DFT results

## wurtzite GaN with Gd on 33.3% of the cation sites, (0001) film at +1% biaxial strain, one quasi-random Ga32Gd16N48 cell, uniform polarization reversal through the layered hexagonal structure
HSE06 on r2SCAN+rVV10 geometries results
remark: not checked against measurements
energy barrier for polarization reversal: 319.2 meV per formula unit

## Fe-doped wurtzite AlN with Fe on 4.17% of cation sites, stress-free, one quasi-random Al46Fe2N48 cell, uniform polarization reversal through the layered hexagonal structure
DFT (PBEsol) results
remark: not checked against measurements
energy barrier for polarization reversal: 189.8 meV per formula unit
ΔE between final and initial polarization states, E_final − E_initial, with dopants kept on their original sites: 0.0 meV per formula unit
c-axis spontaneous polarization, half the polarization change on switching: 133.7 μC/cm²

## wurtzite AlN with Li on 4.17% of the cation sites and Si on 8.33% of the cation sites, stress-free, one quasi-random Al42Si4Li2N48 cell, uniform polarization reversal through the layered hexagonal structure
DFT (LDA) results
remark: not checked against measurements
energy barrier for polarization reversal: 194.5 meV per formula unit
ΔE between final and initial polarization states, E_final − E_initial, with dopants kept on their original sites: -3.0 meV per formula unit
c-axis spontaneous polarization, half the polarization change on switching: 136.9 μC/cm²

## Sr-doped polar orthorhombic (Pca2_1) HfO2 with Sr on 3.12% of cation sites, compensating vacancies on 1.56% and uncompensated vacancies on 1.56% of the O sites, stress-free, one quasi-random Hf31SrO62 cell, uniform polarization reversal with the polar and spacer layers swapping roles
r2SCAN+rVV10 results
remark: not checked against measurements; another path to the same state is lower
energy barrier for polarization reversal: 104.4 meV per formula unit

## polar orthorhombic (Pca21) HfO2 with Y on 3.12% of the cation sites and P on 3.12% of the cation sites, stress-free, one quasi-random Hf30YPO64 cell, uniform polarization reversal with oxygen crossing the cation planes, through Pbcm
DFT (r2SCAN) results
remark: not checked against measurements
energy barrier for polarization reversal: 184.5 meV per formula unit
ΔE between final and initial polarization states, E_final − E_initial, with dopants kept on their original sites: 4.1 meV per formula unit
c-axis spontaneous polarization, half the polarization change on switching: 75.6 μC/cm²

## polar orthorhombic (Pca21) Hf0.25Zr0.75O2 with Si on 6.25% of the cation sites, stress-free, one quasi-random Zr23Hf7Si2O64 cell, uniform polarization reversal through the tetragonal structure
HSE06 on r2SCAN+rVV10 geometries results
remark: not checked against measurements; a more distorted form of the stress-free polar phase is lower; the path passes a structure below both polar states
energy barrier for polarization reversal: 15.4 meV per formula unit

## w-AlN with 6.25% O on the anion sublattice and 2.08% compensating vacancies on the cation sublattice, (0001) film at -1% biaxial strain, Al47N45O3 cell, uniform polarization reversal through the layered hexagonal structure
DFT (PBEsol) results
remark: not checked against measurements
energy barrier for polarization reversal: 441.6 meV per formula unit
ΔE between final and initial polarization states, E_final − E_initial, with dopants kept on their original sites: 0.0 meV per formula unit

## Ca/Ti co-substituted wurtzite AlN with cation-site fractions of 8.33% Ca and 8.33% Ti, (0001) film at +2% biaxial strain, one quasi-random Al40Ca4Ti4N48 cell, uniform polarization reversal through the layered hexagonal structure
DFT (PBEsol) results
remark: not checked against measurements
energy barrier for polarization reversal: 192.8 meV per formula unit
ΔE between final and initial polarization states, E_final − E_initial, with dopants kept on their original sites: 14.0 meV per formula unit
c-axis spontaneous polarization, half the polarization change on switching: 114.9 μC/cm²